DFT results

Calculations on the gas-phase reaction Mo(OEt)6 + H2O → Mo(OH)(OEt)5 + EtOH with transition-state theory on r2SCAN-D4//PBE0-D3(BJ) (remark: not checked against measurements; the barrier from the reactants' complex may be much higher) yield a log10(k′/s⁻¹), with k′ the pseudo-first-order rate constant at 100 Pa co-reactant and 200 °C of -4.5, a log10(k′/s⁻¹), with k′ the pseudo-first-order rate constant at 100 Pa co-reactant and 300 °C of -3.4 and a log10(k′/s⁻¹), with k′ the pseudo-first-order rate constant at 100 Pa co-reactant and 400 °C of -2.7.
With transition-state theory on r2SCAN-D4//PBE0-D3(BJ), we obtain for the gas-phase reaction AlMe2Cl + HF → AlMeFCl + CH4 (remark: not checked against measurements; the reactants first form a complex; the barrier from the reactants' complex may be much higher) a log10(k′/s⁻¹), with k′ the pseudo-first-order rate constant at 100 Pa co-reactant and 200 °C of 6.7, a log10(k′/s⁻¹), with k′ the pseudo-first-order rate constant at 100 Pa co-reactant and 300 °C of 6.0 and a log10(k′/s⁻¹), with k′ the pseudo-first-order rate constant at 100 Pa co-reactant and 400 °C of 5.6.